MoNiPdPt (space group P4mm); PBEsol; volume: 13.7 Å³/atom